First-principles data

α-aluminium oxide, defect pair of the oxygen self-interstitial and aluminum-site gallium, charge +1, spin 1/2, about C1 symmetry, nucleus: O with 1 O at 1.32 Å and 2 Al at 1.88 to 2.03 Å, 1.32 Å from the atom with the most spin | PBEsol on HSE06 geometries | isotropic ¹⁷O hyperfine coupling a: -11.8 MHz | axial ¹⁷O hyperfine coupling b (A∥ = a + 2b): -46.6 MHz | quadrupole coupling eQVzz/h of ¹⁷O: -13.7 MHz | net spin on the atom (in its Voronoi cell): 0.254 electrons
α-quartz silicon dioxide, defect pair of oxygen-site sulfur and silicon-site gallium, charge +2, spin 1/2, about C1 symmetry, nucleus: O with 1 S at 1.58 Å and 1 Si at 1.74 Å, 1.58 Å from the atom with the most spin | r²SCAN on HSE06 geometries (remark: in a test radical the isotropic part was over 25% off the all-electron value) | isotropic ¹⁷O hyperfine coupling a: -30.2 MHz | axial ¹⁷O hyperfine coupling b (A∥ = a + 2b): -30.8 MHz
β-gallia, defect pair of gallium-site lithium and gallium-site iron, charge -2, spin 5/2, on the Ga site with 6 O at a mean 2.00 Å and the Ga site with 6 O at a mean 2.00 Å, about C1 symmetry, nucleus: O with 2 Ga at 1.82 to 1.92 Å and 1 Fe at 2.03 Å, 2.03 Å from the atom with the most spin | r²SCAN on HSE06 geometries (remark: in a test radical the isotropic part was over 25% off the all-electron value) | isotropic ¹⁷O hyperfine coupling a: -14.6 MHz | axial ¹⁷O hyperfine coupling b (A∥ = a + 2b): -2.45 MHz
ZnO (zinc(II) oxide), defect pair of oxygen-site fluorine and zinc-site silver, charge +1, spin 1/2, about Cs symmetry, nucleus: O with 3 Zn at 1.98 to 1.99 Å and 1 Ag at 2.14 Å, 2.14 Å from the atom with the most spin | PBEsol on HSE06 geometries | isotropic ¹⁷O hyperfine coupling a: -37.9 MHz | axial ¹⁷O hyperfine coupling b (A∥ = a + 2b): -30.3 MHz | quadrupole coupling eQVzz/h of ¹⁷O: -3.25 MHz | net spin on the atom (in its Voronoi cell): 0.192 electrons
HfZrO4 (hafnium zirconate) (space group Pc), defect pair of hafnium-site titanium and hafnium-site aluminum, polar orthorhombic phase, Hf and Zr in alternate (001) planes, charge 0, spin 1/2, about C1 symmetry, nucleus: O with 1 Al at 2.02 Å, 1 Hf at 2.05 Å, 1 Zr at 2.19 Å and 1 O at 2.26 Å, 2.26 Å from the atom with the most spin | HSE06 (remark: a lower, rearranged state exists) | isotropic ¹⁷O hyperfine coupling a: -59.2 MHz | axial ¹⁷O hyperfine coupling b (A∥ = a + 2b): -38.0 MHz | quadrupole coupling eQVzz/h of ¹⁷O: -2.61 MHz | field-gradient asymmetry η: 0.45 | net spin on the atom (in its Voronoi cell): 0.227 electrons | net s spin on the atom (in its PAW sphere): 0.009 electrons
baddeleyite (zirconium oxide), zirconium-site technetium, charge +2, spin 1/2, about C1 symmetry, nucleus: O with 1 Tc at 1.81 Å and 2 Zr at 2.27 to 2.28 Å, 1.81 Å from the atom with the most spin | HSE06 | isotropic ¹⁷O hyperfine coupling a: 1.05 MHz | axial ¹⁷O hyperfine coupling b (A∥ = a + 2b): -12.9 MHz | quadrupole coupling eQVzz/h of ¹⁷O: 5.30 MHz | field-gradient asymmetry η: 0.51 | net spin on the atom (in its Voronoi cell): 0.030 electrons | net p spin on the atom (in its PAW sphere): 0.010 electrons
monoclinic hafnium dioxide (space group P21/c), defect pair of hafnium-site magnesium and oxygen-site carbon, charge -1, spin 1/2, on the O site with 3 Hf at a mean 2.08 Å, about C1 symmetry, nucleus: O with 1 C at 1.39 Å, 1 Mg at 2.12 Å and 2 Hf at 2.22 to 2.72 Å, 1.39 Å from the atom with the most spin | DD-PBE0 on HSE06 geometries (remark: this charge is never the stable one) | isotropic ¹⁷O hyperfine coupling a: -13.8 MHz | axial ¹⁷O hyperfine coupling b (A∥ = a + 2b): -18.3 MHz | quadrupole coupling eQVzz/h of ¹⁷O: -8.35 MHz | net spin on the atom (in its Voronoi cell): 0.111 electrons
zircon-type hafnium orthosilicate, hafnium-site iron, charge 0, spin 3, about C1 symmetry, nucleus: O with 1 Si at 1.67 Å and 1 Hf at 2.14 Å, 2.8 Å from the atom with the most spin | DD-PBE0 on HSE06 geometries (remark: the ground state is unsure) | isotropic ¹⁷O hyperfine coupling a: -8.53 MHz | axial ¹⁷O hyperfine coupling b (A∥ = a + 2b): -19.4 MHz | quadrupole coupling eQVzz/h of ¹⁷O: -12.5 MHz | net spin on the atom (in its Voronoi cell): 0.733 electrons
MgO (magnesia), defect pair of oxygen-site nitrogen and magnesium-site gallium, charge -1, spin 1/2, about C4v symmetry, nucleus: O with 6 Mg at 2.08 to 2.14 Å, 4.91 Å from the atom with the most spin, mean of 4 alike | r²SCAN on HSE06 geometries (remark: this charge is never the stable one; in a test radical the isotropic part was over 25% off the all-electron value) | isotropic ¹⁷O hyperfine coupling a: -6.96 MHz | axial ¹⁷O hyperfine coupling b (A∥ = a + 2b): -0.26 MHz
anatase titania, titanium-site cobalt, charge +2, spin 3/2, about C1 symmetry, nucleus: O with 1 Co at 1.85 Å and 2 Ti at 1.97 Å, 1.85 Å from the atom with the most spin | HSE06 (remark: a lower, rearranged state exists) | isotropic ¹⁷O hyperfine coupling a: -2.00 MHz | axial ¹⁷O hyperfine coupling b (A∥ = a + 2b): 2.53 MHz | quadrupole coupling eQVzz/h of ¹⁷O: -6.50 MHz | field-gradient asymmetry η: 0.33 | net spin on the atom (in its Voronoi cell): 0.021 electrons | net s spin on the atom (in its PAW sphere): 0.001 electrons
c-indium sesquioxide, defect pair of indium-site titanium and oxygen-site nitrogen, charge +1, spin 1/2, on the In site with 6 O at a mean 2.19 Å, about C1 symmetry, nucleus: O with 4 In at 2.14 to 2.23 Å, 2.87 Å from the atom with the most spin | HSE06 (remark: this charge is never the stable one) | isotropic ¹⁷O hyperfine coupling a: -7.38 MHz | axial ¹⁷O hyperfine coupling b (A∥ = a + 2b): -5.04 MHz | quadrupole coupling eQVzz/h of ¹⁷O: 1.28 MHz | field-gradient asymmetry η: 0.32 | net spin on the atom (in its Voronoi cell): 0.027 electrons | net s spin on the atom (in its PAW sphere): 0.001 electrons
Si2N2O (disilicon dinitride oxide) (space group Cmc21), defect pair of an oxygen-on-nitrogen antisite and oxygen-site fluorine, charge +1, spin 1/2, about C1 symmetry, nucleus: O with 3 Si at 1.72 to 1.86 Å, part of the defect, 1.86 Å from the atom with the most spin | DD-PBE0 on HSE06 geometries (remark: this charge is never the stable one) | isotropic ¹⁷O hyperfine coupling a: -164 MHz | axial ¹⁷O hyperfine coupling b (A∥ = a + 2b): -13.5 MHz | quadrupole coupling eQVzz/h of ¹⁷O: 5.96 MHz | net spin on the atom (in its Voronoi cell): 0.108 electrons